Simulation summary

Within harmonic transition-state theory on r2SCAN+rVV10//rev-vdW-DF2, H₂* + O* → OH* + H* on Mo(110) (8.0 O/nm² precoverage) (slab area 1.12 × 10⁻¹⁴ cm² per cell) (remark: the same calculation in rev-vdW-DF2 missed its lab check on clean surfaces' barriers; the layer rearranges into a higher form than its reference, and a lower one may exist) is found to have a log10 of the forward reaction rate per site in s⁻¹ at unit coverages and 200 °C of 2.6, a log10 of the forward reaction rate per site in s⁻¹ at unit coverages and 300 °C of 4.0, a log10 of the forward reaction rate per site in s⁻¹ at unit coverages and 400 °C of 4.9 and a log10 of the reverse rate coefficient in s⁻¹ per surface site at 300 °C, for unit coverages of the reacting species of 4.2.
the CN(a) → C(a) + N(a) step on a CoSi₂(111) slab with Si termination was studied in harmonic transition-state theory on RPBE//rev-vdW-DF2 (remark: a much lower path may exist), where its log10 of the forward rate constant in s⁻¹ at 200 °C equals -12.3, its log10 of the forward rate constant in s⁻¹ at 300 °C equals -7.9 and its log10 of the forward rate constant in s⁻¹ at 400 °C equals -4.9.
Rh(CH₂CHCH₂)(CO)(a) → Rh(CH₂CHCH₂)(a) + CO(a) on the rhodium (111) surface was studied in harmonic transition-state theory on optB88-vdW//rev-vdW-DF2 (remark: the same calculation in rev-vdW-DF2 missed its lab check on barriers; an earlier saddle may be higher), where its log10 of the forward rate constant in s⁻¹ at 200 °C equals 10.5, its log10 of the forward rate constant in s⁻¹ at 300 °C equals 10.9, its log10 of the forward rate constant in s⁻¹ at 400 °C equals 11.1 and its log10 of the reverse rate coefficient in s⁻¹ per surface site at 300 °C, for unit coverages of the reacting species equals 11.7.
Within harmonic transition-state theory on r2SCAN+rVV10//rev-vdW-DF2, SiClI* → SiI* + Cl* on the Si-terminated (101̄1) surface of hexagonal MoSi₂ (remark: the same calculation in rev-vdW-DF2 missed its lab check on barriers; the surface itself rearranges) is found to have a log10 of the forward rate constant in s⁻¹ at 200 °C of 8.5, a log10 of the forward rate constant in s⁻¹ at 300 °C of 9.1 and a log10 of the forward rate constant in s⁻¹ at 400 °C of 9.6.
Within harmonic transition-state theory on rev-vdW-DF2, SiICH₂CHCH₂(ads) → SiCH₂CHCH₂(ads) + I(ads) on Si-terminated PtSi(011) (axes b < a < c) (remark: this method missed its lab check on barriers) is found to have a log10 of the forward rate constant in s⁻¹ at 200 °C of 8.6, a log10 of the forward rate constant in s⁻¹ at 300 °C of 9.3, a log10 of the forward rate constant in s⁻¹ at 400 °C of 9.8 and a log10 of the reverse rate coefficient in s⁻¹ per surface site at 300 °C, for unit coverages of the reacting species of 7.0.
Within harmonic transition-state theory on optB88-vdW//rev-vdW-DF2, C₂H₅(a) → CH₃(a) + CH₂(a) on the iridium (211) surface (remark: the same calculation in rev-vdW-DF2 missed its lab check on barriers) is found to have a log10 of the forward rate constant in s⁻¹ at 200 °C of 2.4, a log10 of the forward rate constant in s⁻¹ at 300 °C of 4.3, a log10 of the forward rate constant in s⁻¹ at 400 °C of 5.7 and a log10 of the reverse rate coefficient in s⁻¹ per surface site at 300 °C, for unit coverages of the reacting species of -0.2.
Within harmonic transition-state theory on optB88-vdW//rev-vdW-DF2, the CN(a) → C(a) + N(a) step on a NiSi₂(111) slab with Si termination (remark: the same calculation in rev-vdW-DF2 missed its lab check on barriers; the surface itself rearranges; a much lower path may exist) is found to have a log10 of the forward rate constant in s⁻¹ at 200 °C of -17.8, a log10 of the forward rate constant in s⁻¹ at 300 °C of -12.7 and a log10 of the forward rate constant in s⁻¹ at 400 °C of -9.1.
the surface reaction CH₂CHCCH_ads → CH₂CHCC_ads + H_ads on IrAl(110), Al/Ir termination was studied in harmonic transition-state theory on optB88-vdW//rev-vdW-DF2 (remark: the same calculation in rev-vdW-DF2 missed its lab check on barriers), where its log10 of the forward rate constant in s⁻¹ at 200 °C equals 0.1, its log10 of the forward rate constant in s⁻¹ at 300 °C equals 2.6, its log10 of the forward rate constant in s⁻¹ at 400 °C equals 4.5, its log10 of the reverse rate coefficient in s⁻¹ per surface site at 300 °C, for unit coverages of the reacting species equals 6.0 and its log10 of the probability of reaction per surface impingement from the gas at 300 °C equals 0.0.
Within harmonic transition-state theory on rev-vdW-DF2, cleavage of hydrogen from surface-bound CH₃CH₂CH₂, with CH₃CHCH₂ and H both staying adsorbed, on NbSi₂(101̄2) terminated by silicon (remark: this method missed its lab check on barriers) is found to have a log10 of the forward rate constant in s⁻¹ at 200 °C of -0.4, a log10 of the forward rate constant in s⁻¹ at 300 °C of 1.9, a log10 of the forward rate constant in s⁻¹ at 400 °C of 3.6 and a log10 of the reverse rate coefficient in s⁻¹ per surface site at 300 °C, for unit coverages of the reacting species of 3.6.
Within harmonic transition-state theory on r2SCAN+rVV10//rev-vdW-DF2, the SiH₂Cl_ads → SiH₂_ads + Cl_ads step on the Ru/Si-terminated surface of CsCl-type RuSi(110) (remark: the same calculation in rev-vdW-DF2 missed its lab check on barriers) is found to have a log10 of the forward rate constant in s⁻¹ at 200 °C of 4.8, a log10 of the forward rate constant in s⁻¹ at 300 °C of 6.2, a log10 of the forward rate constant in s⁻¹ at 400 °C of 7.2 and a log10 of the reverse rate coefficient in s⁻¹ per surface site at 300 °C, for unit coverages of the reacting species of 12.3.
the NH₃* + O* -> NH₂* + OH* step on the Si-terminated TaSi₂(101̄2) slab was studied in harmonic transition-state theory on rev-vdW-DF2 (remark: this method missed its lab check on barriers; the surface itself rearranges; the barrier may be too low, as DFT didn't follow the whole path), where its log10 of the forward reaction rate per site in s⁻¹ at unit coverages and 200 °C equals 5.3, its log10 of the forward reaction rate per site in s⁻¹ at unit coverages and 300 °C equals 6.5 and its log10 of the forward reaction rate per site in s⁻¹ at unit coverages and 400 °C equals 7.4.
the reaction Rh(acac)(CO)2* + H* → Rh(CO)2* + Hacac* on Al/Rh-terminated RhAl(110) (Hacac: acetylacetone (enol), acac: acetylacetonate) was studied in harmonic transition-state theory on rev-vdW-DF2 (remark: this method missed its lab check on barriers; the saddle is only one stage's, and another may be higher; DFT didn't follow the whole path), where its log10 of the forward reaction rate per site in s⁻¹ at unit coverages and 200 °C equals -0.7, its log10 of the forward reaction rate per site in s⁻¹ at unit coverages and 300 °C equals 2.0, its log10 of the forward reaction rate per site in s⁻¹ at unit coverages and 400 °C equals 4.0 and its log10 of the reverse rate coefficient in s⁻¹ per surface site at 300 °C, for unit coverages of the reacting species equals 2.1.
Within harmonic transition-state theory on optB88-vdW//rev-vdW-DF2, dissociation of adsorbed SiF₃I into adsorbed SiF₃ and an adsorbed I atom on Si-terminated MnP-type RhSi(011) (axes b < a < c) (remark: the same calculation in rev-vdW-DF2 missed its lab check on barriers) is found to have a log10 of the forward rate constant in s⁻¹ at 200 °C of 7.5, a log10 of the forward rate constant in s⁻¹ at 300 °C of 8.4, a log10 of the forward rate constant in s⁻¹ at 400 °C of 8.9, a log10 of the reverse rate coefficient in s⁻¹ per surface site at 300 °C, for unit coverages of the reacting species of -3.1 and a log10 of the probability of reaction per surface impingement from the gas at 300 °C of -3.5.
the surface reaction BH₂Br_ads → BH₂_ads + Br_ads on single-crystal W(110) was studied in harmonic transition-state theory on RPBE//rev-vdW-DF2, where its log10 of the forward rate constant in s⁻¹ at 200 °C equals 12.4, its log10 of the forward rate constant in s⁻¹ at 300 °C equals 12.5, its log10 of the forward rate constant in s⁻¹ at 400 °C equals 12.6, its log10 of the reverse rate coefficient in s⁻¹ per surface site at 300 °C, for unit coverages of the reacting species equals 4.1 and its log10 of the probability of reaction per surface impingement from the gas at 300 °C equals 0.0.
the reaction B2* → 2 B* on Al-terminated γ-TiAl(110) was studied in harmonic transition-state theory on optB88-vdW//rev-vdW-DF2 (remark: the same calculation in rev-vdW-DF2 missed its lab check on barriers; the saddle has no imaginary mode on a rigid slab; the barrier may be too low, as DFT didn't follow the whole path), where its log10 of the forward rate constant in s⁻¹ at 200 °C equals -2.9, its log10 of the forward rate constant in s⁻¹ at 300 °C equals -0.1, its log10 of the forward rate constant in s⁻¹ at 400 °C equals 1.8 and its log10 of the reverse rate coefficient in s⁻¹ per surface site at 300 °C, for unit coverages of the reacting species equals 7.5.
Within harmonic transition-state theory on rev-vdW-DF2, the reaction CH3NH* → CH3N* + H* on Al-terminated Al3Ta(110) (remark: this method missed its lab check on barriers) is found to have a log10 of the forward rate constant in s⁻¹ at 200 °C of 0.7, a log10 of the forward rate constant in s⁻¹ at 300 °C of 3.0, a log10 of the forward rate constant in s⁻¹ at 400 °C of 4.7 and a log10 of the reverse rate coefficient in s⁻¹ per surface site at 300 °C, for unit coverages of the reacting species of 5.1.